compound	symmetry	system	method	remark	result	lab value
Cu<sub>2</sub>BaSi	P6<sub>3</sub>/mmc	-	PBEsol	-	lowest optical phonon at the zone centre (negative if imaginary) 41.75 cm⁻¹; resistivity from phonons at 300 K (in the basal plane) 17.59 μΩ cm; resistivity from phonons at 300 K (along c) 55.96 μΩ cm; electron-phonon coupling constant λ 0.412; electrons' mean free path at 300 K 8.824 nm	-
cobalt distannide (CoSn<sub>2</sub>)	I4/mcm	[110] axis strained uniaxially by +3%	HSE06	-	lowest optical phonon at the zone centre (negative if imaginary) 96.51 cm⁻¹	-
Sc3AlC	P63/mmc	on the lattice of Sc3AlO	LDA	-	density of states within about 0.2 eV of the Fermi level 0.382 states/eV per atom	-
Al<sub>2</sub>ZnSc<sub>3</sub>	P4/mmm	biaxial ε<sub>∥</sub> = +3%, (110) plane	HSEsol	-	lowest optical phonon at the zone centre (negative if imaginary) 114.5 cm⁻¹	-
SnGeSi	P-3m1	biaxial ε<sub>∥</sub> = +4.5%, (0001) plane	HSE06	-	computed band gap 0.00 eV	-
HfMo2VC4	I4/mmm	-	r2SCAN	-	volume 10.5 Å³ per atom	-
Al<sub>4</sub>As<sub>3</sub>Bi	Amm2	-	r2SCAN	-	transverse speed of sound in a polycrystal 2.933 km/s; elastic Debye temperature 331.7 K	-
double perovskite TaLa<sub>2</sub>NaO<sub>6</sub>	-	[100] axis strained uniaxially by +1%	PBEsol	-	lowest optical phonon at the zone centre (negative if imaginary) 56.93 cm⁻¹; mean electronic relative permittivity 4.563; long-wavelength refractive index (mean over directions) 2.136	-
silver metagermanate (Ag<sub>2</sub>GeO<sub>3</sub>)	Cc	-	r2SCAN	-	formation energy -0.93 eV per atom	-
Mg2Sc2Ni	I4/mmm	+1% biaxial strain in the (001) plane	OFR2	-	volume 19.9 Å³ per atom	-
Ga<sub>3</sub>RuFe<sub>2</sub>	P4/mmm	-	r2SCAN	doubtful: it relaxed to a cell whose proportions differ from the given one's by over 8%	magnetic moment 0.73 μB per atom	-
Zn<sub>2</sub>ZrCd	P4/mmm	at the lattice parameters of MgZrZn<sub>2</sub>	SOGGA	without LO-TO splitting	highest zone-center phonon 204 cm⁻¹	-
ordered InP<sub>0.2</sub>As<sub>0.8</sub>	R3m	-	PBEsol	-	formation energy -0.19 eV per atom	-
Ba<sub>4</sub>PI<sub>4</sub>Br	C2/m	-	r2SCAN	-	shortest distance from I to its first shell of neighbours 3.407 Å; longest distance from I to its first shell of neighbours 3.634 Å	-
barium zirconate (BaZrO<sub>3</sub>)	C222<sub>1</sub>	at the lattice parameters of BaTiO<sub>3</sub>	r2SCAN	-	lowest optical phonon at the zone centre (negative if imaginary) -102.3 cm⁻¹; mean electronic relative permittivity 4.463; long-wavelength refractive index (mean over directions) 2.113	unstrained BaZrO3 (Pm-3m): electronic permittivity 4
Ag<sub>4</sub>HfSc	P4/mmm	-	PBEsol	-	bulk modulus 121 GPa	-
Ga<sub>2</sub>InZnBa	Imm2	-	r2SCAN	-	lattice constant a 4.569 Å; lattice constant b 4.589 Å; lattice constant c 11.35 Å; density 6.377 g/cm³; mean distance to the nearest neighbour 2.824 Å	-
AlZr<sub>4</sub>C<sub>2</sub>Sb	P-6m2	-	MACE-MPA-0 (machine-learned potential)	-	formation energy -0.76 eV per atom	-
Au<sub>3</sub>Cs<sub>3</sub>P<sub>2</sub>	R-3m	-	PBEsol+D3	-	hole mass (harmonic mean over directions) 0.789 m_e	-
AuCoFe<sub>3</sub>Ti	R3m	-	MACE-MPA-0 (machine-learned potential)	-	volume 13.2 Å³ per atom	-
LaAgZnIn	F-43m	-	HSE06	-	computed band gap 0.00 eV	-
aluminum diboride (AlB<sub>2</sub>)	P6/mmm	-	r²SCAN-L	-	density of states within about 0.4 eV of the Fermi level 0.123 states/eV per atom	-
Cd5ZnS5Se	P3m1	-	PET-MAD-S 1.6 (machine-learned potential)	-	elastic constant C44 14.10 GPa; Poisson's ratio (Hill average) 0.372; longitudinal speed of sound in a polycrystal 4.158 km/s; transverse speed of sound in a polycrystal 1.875 km/s; elastic Debye temperature 215.6 K	-
ordered CuGeS<sub>0.5</sub>Te<sub>1.5</sub>	R3m	-	PBEsol	-	volume 20.6 Å³ per atom	-